Simulation summary

1. Pd3Ga7 (Im-3m): r2SCAN + spin-orbit coupling (remark: The undoped crystal's own electrons and holes change the coefficient by 10 μV/K or more up to 10²¹ per cm³ at 300 K, up to 10²¹ at 600 K and up to 10²¹ at 900 K, and the second set's often at heavier doping and lower temperature too. Those values hang on the overlap, and on giving electrons and holes the same relaxation time. HSE06 gives these bands no gap) undoped Seebeck coefficient at 300 K in the density-of-states scattering model -5 μV/K, undoped Seebeck coefficient at 600 K in the density-of-states scattering model -9 μV/K, undoped Seebeck coefficient at 900 K in the density-of-states scattering model -13 μV/K
2. AuKSe2 (#127): r2SCAN + spin-orbit coupling (remark: The undoped crystal's own electrons and holes change the coefficient by 10 μV/K or more up to 10¹⁹ per cm³ at 900 K, and the second set's often at heavier doping and lower temperature too. Those values, of which some even have their sign reversed, hang on the gap, and on giving electrons and holes the same relaxation time. r2SCAN usually makes a gap too narrow. HSE06 gives these bands a gap of 1.60 eV) undoped Seebeck coefficient at 600 K in the density-of-states scattering model 57 μV/K, undoped Seebeck coefficient at 900 K in the density-of-states scattering model -53 μV/K
3. ZnCdSi2As4 (#82): HSE06 + spin-orbit coupling undoped Seebeck coefficient at 900 K in the density-of-states scattering model -816 μV/K
4. BiLaS3 (#11): HSE06 + spin-orbit coupling undoped Seebeck coefficient at 900 K in the density-of-states scattering model -616 μV/K
5. SnHgAg2Te2Se2 (#5): r2SCAN + spin-orbit coupling (remark: The undoped crystal's own electrons and holes change the coefficient by 10 μV/K or more up to 10¹⁹ per cm³ at 300 K, up to 10¹⁹ at 600 K and up to 10²⁰ at 900 K, and the second set's often at heavier doping and lower temperature too. Those values, of which some even have their sign reversed, hang on the gap, and on giving electrons and holes the same relaxation time. r2SCAN usually makes a gap too narrow. HSE06 gives these bands a gap of 0.32 eV) undoped Seebeck coefficient at 300 K in the density-of-states scattering model -113 μV/K, undoped Seebeck coefficient at 600 K in the density-of-states scattering model -78 μV/K, undoped Seebeck coefficient at 900 K in the density-of-states scattering model -59 μV/K
6. TiFeCoAl (F-43m): r2SCAN + spin-orbit coupling (remark: The undoped crystal's own electrons and holes change the coefficient by 10 μV/K or more up to 10¹⁹ per cm³ at 600 K and up to 10²⁰ at 900 K, and the second set's often at heavier doping and lower temperature too. Those values hang on the gap, and on giving electrons and holes the same relaxation time. HSE06 gives these bands a gap of 1.43 eV) undoped Seebeck coefficient at 300 K in the density-of-states scattering model 643 μV/K, undoped Seebeck coefficient at 600 K in the density-of-states scattering model 336 μV/K, undoped Seebeck coefficient at 900 K in the density-of-states scattering model 227 μV/K
7. Zr2Ni2InBi (I-42d): r2SCAN + spin-orbit coupling (remark: The undoped crystal's own electrons and holes change the coefficient by 10 μV/K or more up to 10¹⁹ per cm³ at 600 K and up to 10²⁰ at 900 K, and the second set's often at heavier doping and lower temperature too. Those values, of which some even have their sign reversed, hang on the gap, and on giving electrons and holes the same relaxation time. HSE06 gives these bands a gap of 0.50 eV) undoped Seebeck coefficient at 300 K in the density-of-states scattering model -586 μV/K, undoped Seebeck coefficient at 600 K in the density-of-states scattering model -356 μV/K, undoped Seebeck coefficient at 900 K in the density-of-states scattering model -282 μV/K
8. BiSr2 (#139): r2SCAN + spin-orbit coupling (remark: The undoped crystal's own electrons and holes change the coefficient by 10 μV/K or more up to 10²⁰ per cm³ at 300 K, up to 10²¹ at 600 K and up to 10²¹ at 900 K, and the second set's often at heavier doping and lower temperature too. Those values, of which some even have their sign reversed, hang on the overlap, and on giving electrons and holes the same relaxation time. r2SCAN can close a real gap. HSE06 gives these bands no gap) undoped Seebeck coefficient at 300 K in the density-of-states scattering model -2 μV/K, undoped Seebeck coefficient at 600 K in the density-of-states scattering model -44 μV/K, undoped Seebeck coefficient at 900 K in the density-of-states scattering model -55 μV/K
9. PdK2S2 (#71): r2SCAN + spin-orbit coupling (remark: The undoped crystal's own electrons and holes change the coefficient by 10 μV/K or more up to 10¹⁸ per cm³ at 900 K, and the second set's often at heavier doping and lower temperature too. Those values hang on the gap, and on giving electrons and holes the same relaxation time. r2SCAN usually makes a gap too narrow. HSE06 gives these bands a gap of 2.24 eV) undoped Seebeck coefficient at 900 K in the density-of-states scattering model -630 μV/K
10. Ag2SnTe2S (Cmc21): HSE06 + spin-orbit coupling undoped Seebeck coefficient at 300 K in the density-of-states scattering model -830 μV/K, undoped Seebeck coefficient at 600 K in the density-of-states scattering model -393 μV/K, undoped Seebeck coefficient at 900 K in the density-of-states scattering model -256 μV/K
11. Nb3TeI7 (P3m1): r2SCAN + spin-orbit coupling (remark: The undoped crystal's own electrons and holes change the coefficient by 10 μV/K or more up to 10¹⁹ per cm³ at 600 K and up to 10²⁰ at 900 K, and the second set's often at heavier doping and lower temperature too. Those values, of which some even have their sign reversed, hang on the gap, and on giving electrons and holes the same relaxation time. r2SCAN usually makes a gap too narrow. HSE06 gives these bands a gap of 1.08 eV) undoped Seebeck coefficient at 300 K in the density-of-states scattering model -628 μV/K, undoped Seebeck coefficient at 600 K in the density-of-states scattering model -413 μV/K, undoped Seebeck coefficient at 900 K in the density-of-states scattering model -296 μV/K
12. CuNbO3 (P21/c): r2SCAN + spin-orbit coupling (remark: The undoped crystal's own electrons and holes change the coefficient by 10 μV/K or more up to 10¹⁸ per cm³ at 600 K and up to 10²⁰ at 900 K, and the second set's often at heavier doping and lower temperature too. Those values, of which some even have their sign reversed, hang on the gap, and on giving electrons and holes the same relaxation time. r2SCAN usually makes a gap too narrow. HSE06 gives these bands a gap of 1.80 eV) undoped Seebeck coefficient at 600 K in the density-of-states scattering model -682 μV/K, undoped Seebeck coefficient at 900 K in the density-of-states scattering model -474 μV/K